* electron-impact dissociative attachment of HCO gas forming CO and H⁻: PBE0-D3(BJ)//ωB97X-D3(BJ) (remark: not checked against measurements) 0 K thermochemical threshold energy 0.28 eV
* gas-phase dissociative ionization e⁻ + Sn(OtBu) → Sn⁺ + OtBu + 2 e⁻: CCSD(T)//ωB97X-D3(BJ) (remark: not checked against measurements) 0 K thermochemical threshold energy 10.44 eV
* gas-phase ion-pair formation e⁻ + Sn(OEt) → Sn⁻ + OEt⁺ (rearranged) + e⁻: PBE0-D3(BJ)//ωB97X-D3(BJ) (remark: not checked against measurements) 0 K thermochemical threshold energy 8.14 eV
* gas-phase ion-pair formation e⁻ + MgEtCl → MgEt⁺ + Cl⁻ + e⁻: ωB97M-V//ωB97X-D3(BJ) (remark: not checked against measurements) 0 K thermochemical threshold energy 7.72 eV
* neutral loss of NH3 on electron ionization of gaseous TiF(NH3) (products: TiF⁺ + NH3 + 2 e⁻): r²SCAN-D4//ωB97X-D3(BJ) (remark: not checked against measurements; a ground state's spin is unsure) 0 K thermochemical threshold energy 8.14 eV
* gas-phase ion-pair dissociation e⁻ + NbO2 → NbO⁺ + O⁻ + e⁻: PBE0-D3(BJ)//ωB97X-D3(BJ) (remark: not checked against measurements) 0 K thermochemical threshold energy 12.16 eV
* electron-impact dissociative attachment of MoH3 gas forming MoH2 and H⁻: r²SCAN-D4//ωB97X-D3(BJ) (remark: not checked against measurements) 0 K thermochemical threshold energy 1.76 eV
* gas-phase ion-pair dissociation e⁻ + OsOCl → OsO⁺ + Cl⁻ + e⁻: CCSD(T)//ωB97X-D3(BJ) (remark: not checked against measurements; some of this molecule's thresholds have a large triples correction; a ground state's spin is unsure) 0 K thermochemical threshold energy 9.92 eV
* the gas-phase dissociative ionization e⁻ + Ni(CO)4 → Ni(CO)3⁺ + CO + 2 e⁻: PBE0-D3(BJ)//ωB97X-D3(BJ) (remark: not checked against measurements; the double hybrid and the other functionals disagree) 0 K thermochemical threshold energy 8.99 eV
* gas-phase dissociative electron attachment e⁻ + AlMe(CF3) → AlMe + CF3⁻: r²SCAN-D4//ωB97X-D3(BJ) (remark: not checked against measurements) 0 K thermochemical threshold energy 0.46 eV
* the gas-phase dissociative electron attachment e⁻ + TaF2Cl3 → TaFCl3⁻ + F: r²SCAN-D4//ωB97X-D3(BJ) (remark: not checked against measurements) 0 K thermochemical threshold energy 3.97 eV
* gas-phase dissociative electron attachment e⁻ + SiMe3Cl → SiMe2Cl⁻ + CH3: CCSD(T)//ωB97X-D3(BJ) (remark: not checked against measurements) 0 K thermochemical threshold energy 2.40 eV
* dissociative electron attachment to gas-phase MoF5 yielding MoF4⁻ + F: r²SCAN-D4//ωB97X-D3(BJ) (remark: not checked against measurements) 0 K thermochemical threshold energy 2.13 eV
* dissociative electron attachment to gas-phase SnF3Br yielding SnF3⁻ + Br: PBE0-D3(BJ)//ωB97X-D3(BJ) (remark: not checked against measurements) 0 K thermochemical threshold energy -1.01 eV
* gas-phase ion-pair dissociation e⁻ + SnOF2 → SnOF⁺ + F⁻ + e⁻: CCSD(T)//ωB97X-D3(BJ) (remark: not checked against measurements; a ground state's spin is unsure) 0 K thermochemical threshold energy 10.45 eV
* gas-phase ion-pair dissociation e⁻ + MoO2H → MoO2⁺ + H⁻ + e⁻: PBE0-D3(BJ)//ωB97X-D3(BJ) (remark: not checked against measurements) 0 K thermochemical threshold energy 11.02 eV
* neutral loss of OH on electron ionization of gaseous SnCl(OH)3 (products: SnCl(OH)2⁺ + OH + 2 e⁻): r²SCAN-D4//ωB97X-D3(BJ) (remark: not checked against measurements) 0 K thermochemical threshold energy 11.89 eV
* gas-phase ion-pair formation e⁻ + NiCl2(cod) → NiCl(cod)⁺ + Cl⁻ + e⁻, cod: 1,5-cyclooctadiene: ωB97M-V//ωB97X-D3(BJ) (remark: not checked against measurements; a ground state's spin is unsure) 0 K thermochemical threshold energy 6.53 eV
* the gas-phase ion-pair formation e⁻ + GaBr3(SMe2) → GaBr3⁻ + Me2S⁺ + e⁻: B2GP-PLYP-D3(BJ)//ωB97X-D3(BJ) (remark: not checked against measurements) 0 K thermochemical threshold energy 7.73 eV
* gas-phase dissociative ionization e⁻ + NiH(dmap) → NiH⁺ + dmap + 2 e⁻, dmap: 1-dimethylamino-2-propoxo: B2GP-PLYP-D3(BJ)//ωB97X-D3(BJ) (remark: not checked against measurements) 0 K thermochemical threshold energy 12.37 eV
* the gas-phase dissociative ionization e⁻ + ZrCl3(OiPr) → ZrCl2(OiPr) + Cl⁺ + 2 e⁻: B2GP-PLYP-D3(BJ)//ωB97X-D3(BJ) (remark: not checked against measurements) 0 K thermochemical threshold energy 17.95 eV
* the gas-phase dissociative electron attachment e⁻ + Rh(CO)(PH3) → Rh(PH3)⁻ + CO: CCSD(T)//ωB97X-D3(BJ) (remark: not checked against measurements; a ground state's spin is unsure) 0 K thermochemical threshold energy 1.35 eV
* gas-phase reaction e + ZrCl4(C2H4) → ZrCl3(C2H4) + Cl⁺ + 2e: PBE0-D3(BJ)//ωB97X-D3(BJ) (remark: not checked against measurements) 0 K thermochemical threshold energy 16.84 eV
* gas-phase EI fragmentation SOF4 + e⁻ → [SF4]⁺ + O + 2e⁻: ωB97M-V//ωB97X-D3(BJ) (remark: not checked against measurements) 0 K thermochemical threshold energy 15.32 eV
* gas-phase dissociative electron attachment e⁻ + BH2(NEtMe) → BH2⁻ + NEtMe: B2GP-PLYP-D3(BJ)//ωB97X-D3(BJ) (remark: not checked against measurements; a ground state's spin is unsure) 0 K thermochemical threshold energy 5.41 eV
* gas-phase reaction e + SiCl2(OH) → SiCl(OH) + Cl⁺ + 2e: CCSD(T)//ωB97X-D3(BJ) (remark: not checked against measurements) 0 K thermochemical threshold energy 15.55 eV
* gas-phase dissociative electron attachment e⁻ + MoMeF5 → MoF5⁻ + CH3: B2GP-PLYP-D3(BJ)//ωB97X-D3(BJ) (remark: not checked against measurements) 0 K thermochemical threshold energy -2.19 eV
* gas-phase reaction e + CoCl(CO)2 → Co(CO)2 + Cl⁺ + 2e: B2GP-PLYP-D3(BJ)//ωB97X-D3(BJ) (remark: not checked against measurements; the double hybrid and the other functionals disagree; spin-contaminated) 0 K thermochemical threshold energy 15.85 eV
* dissociative (e,2e) ionization of gas-phase Se(OH) to Se⁺ and neutral OH: PBE0-D3(BJ)//ωB97X-D3(BJ) (remark: not checked against measurements) 0 K thermochemical threshold energy 12.55 eV
* gas-phase dissociative electron attachment e⁻ + Mg(OEt)2 → Mg(OEt) + OEt⁻: B2GP-PLYP-D3(BJ)//ωB97X-D3(BJ) (remark: not checked against measurements) 0 K thermochemical threshold energy 2.41 eV
* gas-phase ion-pair formation e⁻ + HiPr-amd → (CH3)2CHNC(CH3)NH⁻ + iPr⁺ + e⁻, parent molecule: N,N'-diisopropylacetamidine: ωB97M-V//ωB97X-D3(BJ) (remark: not checked against measurements) 0 K thermochemical threshold energy 8.67 eV
* gas-phase ion-pair formation e⁻ + BF3(NHMe2) → BF3⁻ + HNMe2⁺ + e⁻: PBE0-D3(BJ)//ωB97X-D3(BJ) (remark: not checked against measurements) 0 K thermochemical threshold energy 9.66 eV